First-principles data

Calculations on a stack of amorphous HfO2 on amorphous SiO2 (model 2) (interface 2) with hybrid DFT (HSE06) (remark: one small model of the interface; this method missed its lab check) yield a valence band offset, VBM of amorphous HfO₂ minus VBM of amorphous SiO₂ of 0.52 eV and a conduction band offset (CBO) of amorphous SiO₂ relative to amorphous HfO₂, positive if the SiO₂ CBM is higher of 1.40 eV. Calculations on a vertical stack of monolayer PtS₂ (top) and polar monolayer CuInP₂S₆ (bottom) (√3×√3 on 1×1 cells, rotated by 30°, the polar layer strained to fit, the polar layer's dipole away from PtS2, which lies on its side without the Cu) with optB86b-vdW (remark: not checked against measurements) yield a valence band offset (VBO) of PtS₂ measured upward from the polar layer's valence band edge of 0.229 eV, a valence band maximum of PtS₂ relative to the vacuum level below the polar layer of -5.774 eV, a CBM of PtS₂ relative to the CBM of the polar layer of 0.271 eV and an E_CBM(PtS₂) − E_vac(below the polar layer) of -4.126 eV. With TASK, we obtain for a stack of HfO2/SiO2 on Si0.5Ge0.5(001) strained to Si (interface 3, the second interface of SiO2 with HfO2) (remark: one small model of the interface; the alloy is an ordered stand-in; the same calculation in HSE06 missed its lab check) a valence band offset, VBM of amorphous SiO₂ minus VBM of amorphous HfO₂ of -0.65 eV and a conduction band offset (CBO) of amorphous HfO₂ relative to amorphous SiO₂, positive if the HfO₂ CBM is higher of -2.53 eV. With HISS, we obtain for a stack of SiO2 on 4H-SiC(1-100) (interface 1) (remark: one small model of the interface; the same calculation in HSE06 missed its lab check) a valence band offset (VBM of 4H-SiC less that of amorphous SiO2) of 2.48 eV and a conduction band offset (CBM of amorphous SiO2 less that of 4H-SiC) of 2.39 eV. With r2SCAN+rVV10, we obtain for monolayer H-MoTe2 on a polar monolayer of CuInP2S6 (√3×√3 on 1×1 cells, rotated by 30°, the polar layer strained to fit, the polar layer's dipole towards H-MoTe2, which lies on its side with the Cu) (remark: not checked against measurements) a valence band offset (H-MoTe2's edge minus the polar layer's) of 0.930 eV, a valence band edge of H-MoTe2 relative to the vacuum below the polar layer of -5.682 eV, a conduction band offset (H-MoTe2's edge minus the polar layer's) of -0.060 eV and a conduction band edge of H-MoTe2 relative to the vacuum below the polar layer of -4.491 eV. With optB86b-vdW, we obtain for a van der Waals heterostructure of monolayer MoSe₂ on polar monolayer Ga₂Se₃ (α-In₂Se₃ structure) (2×2 on √3×√3 cells, rotated by 30°, the polar layer strained to fit, the polar layer's dipole towards MoSe2, which lies on its fourfold side) (remark: not checked against measurements) a valence band offset (VBO) of MoSe₂ measured upward from the polar layer's valence band edge of -0.398 eV and a valence band maximum of MoSe₂ relative to the vacuum level below the polar layer of -6.536 eV. With hybrid DFT (HSE06), we obtain for a stack of Al2O3 on Ga-terminated GaAs(001) (interface 1, the upper cation-terminated (001) face of GaAs against Al2O3) (remark: one small model of the interface; this method missed its lab check) a height of the GaAs valence band maximum above that of amorphous Al₂O₃ of 2.76 eV and a conduction-band discontinuity ΔE_c, amorphous Al₂O₃ minus GaAs of 1.43 eV. Calculations on a layer stack of HfO₂ on the (001) surface of silicon (interface 1, the upper (001) face of Si against HfO2) with DFT (r2SCAN) (remark: one small model of the interface; the same calculation in HSE06 missed its lab check) yield a valence band offset, E_VBM(Si) − E_VBM(a-HfO₂) of 1.66 eV and an electron barrier height from the Si CBM to the amorphous HfO₂ CBM of 2.02 eV. With DFT (r2SCAN), we obtain for a stack of La-doped HfO2/SiO2 on Si(001) (interface 4, the lower (001) face of Si against SiO2) (remark: one small model of the interface; the same calculation in HSE06 missed its lab check) a valence band offset, E_VBM(Si) − E_VBM(a-SiO₂) of 3.11 eV and an electron barrier height from the Si CBM to the amorphous SiO₂ CBM of 2.50 eV. Calculations on a stack of SiO2 on the polar faces of GaN (interface 1, the Ga face, (0001), of GaN against SiO2) with HISS (remark: one small model of the interface; the same calculation in HSE06 missed its lab check) yield a height of the GaN valence band maximum above that of amorphous SiO₂ of 1.33 eV and a conduction-band discontinuity ΔE_c, amorphous SiO₂ minus GaN of 3.16 eV. With hybrid DFT (HSE06), we obtain for a stack of SiO2 on Si(111) (model 2) (interface 1) (remark: one small model of the interface; this method missed its lab check) a valence band offset, E_VBM(Si) − E_VBM(a-SiO₂) of 3.80 eV and an electron barrier height from the Si CBM to the amorphous SiO₂ CBM of 2.55 eV. With DFT (r2SCAN), we obtain for a stack of amorphous Al2O3 on amorphous InGa3Zn2O8 (interface 1) (remark: one small model of the interface; the same calculation in HSE06 missed its lab check) a valence band offset, VBM of amorphous InGa₃Zn₂O₈ minus VBM of amorphous Al₂O₃ of -0.19 eV and a conduction band offset (CBO) of amorphous Al₂O₃ relative to amorphous InGa₃Zn₂O₈, positive if the Al₂O₃ CBM is higher of 2.86 eV. With HSE06+D3(BJ), we obtain for a stack of amorphous Al2O3 on monolayer WSe2 (interface 1) (remark: one small model of the interface; this method missed its lab check) a valence band offset (VBM of monolayer WSe2 less that of amorphous Al2O3) of 2.42 eV and a conduction band offset (CBM of amorphous Al2O3 less that of monolayer WSe2) of 1.27 eV. With HISS, we obtain for a stack of amorphous HfO2 on monolayer WSe2 (interface 2) (remark: one small model of the interface; the same calculation in HSE06 missed its lab check) a valence band offset (VBM of monolayer WSe2 less that of amorphous HfO2) of 2.80 eV and a conduction band offset (CBM of amorphous HfO2 less that of monolayer WSe2) of 1.74 eV. With TASK, we obtain for amorphous HfO₂ on amorphous In₂O₃ (interface 2) (remark: one small model of the interface; the same calculation in HSE06 missed its lab check) a valence band offset, VBM of amorphous In₂O₃ minus VBM of amorphous HfO₂ of 0.00 eV and a conduction band offset (CBO) of amorphous HfO₂ relative to amorphous In₂O₃, positive if the HfO₂ CBM is higher of 3.30 eV. Calculations on a van der Waals heterostructure of monolayer HfSe₂ on polar monolayer Ga₂Se₃ (α-In₂Se₃ structure) (1×1 on 1×1 cells, the polar layer strained to fit, the polar layer's dipole away from HfSe2, which lies on its sixfold side) with optB86b-vdW (remark: not checked against measurements) yield a valence band offset (VBO) of HfSe₂ measured upward from the polar layer's valence band edge of 0.327 eV, a valence band maximum of HfSe₂ relative to the vacuum level below the polar layer of -4.503 eV, a CBM of HfSe₂ relative to the CBM of the polar layer of -0.335 eV and an E_CBM(HfSe₂) − E_vac(below the polar layer) of -4.066 eV.